Crystal, Symmetry, System, Theory, Result
(100)-oriented RuB2-type osmium diboride surface, -, 4.3 Å film, GGA-PBE, density of electronic states g(E) within roughly 0.2 eV on either side of the Fermi level 0.402 states/eV per atom
(10-10)-oriented Al4Li5 surface, "P-3m1, trigonal", 15.4 Å film, GGA-PBEsol, specific surface energy 1.00 J/m^2